{"compound": "tetragonal Sm2V2O3S2", "space_group": "I4/mmm", "method": "DFT-r2SCAN", "mass density [g cm⁻³]": 6.24}
{"compound": "rhombohedral TaCo3", "space_group": "R-3m", "method": "DFT-r2SCAN", "largest site-resolved magnetic moment [μB]": 0.99, "magnetic polarization J [T]": 0.46, "modulus of the electron spin polarization P(EF) [%]": 91, "magnetic energy difference ΔE = E_other − EFM (lowest-energy other order) [meV per magnetic atom]": 6}
{"compound": "LiAu3", "space_group": "Pm-3m", "method": "DFT-r2SCAN", "enthalpy of formation [eV per atom]": -0.37}
{"compound": "trigonal potassium chromium trifluoride", "space_group": "P3_121", "method": "DFT-PBE", "enthalpy of formation [eV per atom]": -2.48}
{"compound": "monoclinic C4H2O2SCl2", "space_group": "C2/c", "method": "r2SCAN+D4", "net spin moment [μ_B/atom]": 0.00}
{"compound": "pseudowollastonite-type strontium germanate", "space_group": "C2/c", "method": "DFT-r2SCAN", "enthalpy of formation [eV per atom]": -2.52}
{"compound": "monoclinic LiCu2CoO4", "space_group": "P2/m", "method": "r2SCAN+U", "largest site-resolved magnetic moment [μB]": 0.60, "magnetic polarization J [T]": 0.28, "modulus of the electron spin polarization P(EF) [%]": 16, "magnetic energy difference ΔE = E_other − EFM (lowest-energy other order) [meV per magnetic atom]": 27}
{"compound": "trigonal cobalt oxide hydroxide", "space_group": "P3m1", "method": "r2SCAN+rVV10", "mass density [g cm⁻³]": 5.02, "energy relative to competing phases [meV per atom]": 54, "cohesion energy [eV per atom]": 4.49, "lab value": "CoO(OH) (R-3m): density 4.6 g/cm³"}
{"compound": "K2C2O5", "space_group": "P21", "method": "DFT-r2SCAN", "average volume per atom [Å³/atom]": 14.0}
{"compound": "orthorhombic Ti3NbSb2", "space_group": "Immm", "method": "DFT-PBE", "net spin moment [μ_B/atom]": 0.00}
{"compound": "monoclinic BiNi3O6", "space_group": "C2/m", "method": "r2SCAN+rVV10", "largest site-resolved magnetic moment [μB]": 1.08, "magnetic polarization J [T]": 0.30, "magnetic energy difference ΔE = E_other − EFM (lowest-energy other order) [meV per magnetic atom]": 18}
{"compound": "hexagonal RbBeAs", "space_group": "P6_3/mmc", "method": "r2SCAN+rVV10", "shear modulus [GPa]": 33, "tensile modulus [GPa]": 78}